crystal  symmetry  theory  theoretical band gap [eV]
HgBe$_2$Te$_3$  No. 9  HSE  2.12
Bi$_{24}$Ga$_7$AlO$_{48}$  No. 8  r²SCANh  3.56
Sn$_5$O$_6$  No. 14  HSE  1.75
Ta$_4$BTe$_8$  No. 55  r²SCAN  0.00
InSbSi$_2$Te$_6$  No. 149  HSE  0.56
AlSe  No. 160  HSE06+D3  1.70
Li$_4$Hf$_3$S$_8$  No. 166  HSE  1.53
Cu$_2$ZnGeTeS$_3$  No. 8  HSE  1.17